{"compound": "NiCo2HfO6", "space_group": "R3", "method": "DFT (r2SCAN)", "volume [Å³ per atom]": 10.0}